First-principles data

| Compound | Symmetry | System | Method | γ_surf [J/m2] |
|---|---|---|---|---|
| monoclinic CuZn₂InTe₂Se₂ | C2 | (210) surface plane | r2SCAN+rVV10 | 0.51 |
| orthorhombic W₄BeB₄ | Cmcm | (151) surface plane | DFT (PBEsol) | 2.59 |